Calculated properties

According to HSE06, an O atom (bonded to 2 Si at 1.64 Å with an angle of 134°; 3.1 Å from the defect's centre; 0.8 Å into the amorphous SiO2 from the Si/SiO2 interface at the channel's upper face) at interstitial H (charge -1; 2.2 Å into the amorphous SiO2 from the Si/SiO2 interface at the channel's upper face) in a stack of Si(001)/SiO2/HfO2 stack (remark: one small model of the interface; includes a wider rearrangement of the stack) has a ground-state O partial charge from intrinsic atomic orbitals of -0.91 e.